formula & space group & system & theory & result \\
\hline
Be1 S2 Zn1 & P3m1 & -3% uniaxial strain along [1-100] & DFT-PBEsol & strain energy E$_{s}$ 5.812 meV per atom; uniaxial stress (tension positive) -3.502 GPa \\
Cu1 Ni1 O2 & C2/m & -1% biaxial strain in the (001) plane & PET-OMat-S (machine-learned potential) & strain energy E$_{s}$ 1.702 meV per atom; ⟨σ$_{∥}$⟩ (tension positive) -2.750 GPa \\
S3 Se3 Sn2 Zr1 & P3m1 & +0.75% uniaxial strain along [11-20] & PET-MAD-S 1.6+D3(BJ) (machine-learned potential) & strain energy E$_{s}$ 0.321 meV per atom; uniaxial stress (tension positive) 0.734 GPa \\
monoclinic Ba$_{2}$BiTaO$_{6}$ & - & -1% uniaxial strain along [001] & DFT-PBEsol & strain energy E$_{s}$ 0.804 meV per atom; uniaxial stress (tension positive) -1.654 GPa \\
Sc3InN4 & Pm-3m & -3% uniaxial strain along [111] & MACE-MPA-0+D3(BJ) (machine-learned potential) & strain energy E$_{s}$ 12.12 meV per atom; uniaxial stress (tension positive) -11.15 GPa \\
trigonal Se & P3$_{1}$21 & +4.5% biaxial strain in the (0001) plane & r2SCAN+D3(BJ) & strain energy E$_{s}$ 5.370 meV per atom; ⟨σ$_{∥}$⟩ (tension positive) 0.708 GPa \\
1T-HfSe$_{2}$ & - & +0.75% biaxial strain in the (0001) plane & PET-OMat-S+D3(BJ) (machine-learned potential) & strain energy E$_{s}$ 1.237 meV per atom; ⟨σ$_{∥}$⟩ (tension positive) 1.067 GPa \\
2H-YCuO2 & P63/mmc & -0.5% biaxial strain in the (0001) plane & AM05 & strain energy E$_{s}$ 0.427 meV per atom; ⟨σ$_{∥}$⟩ (tension positive) -0.899 GPa \\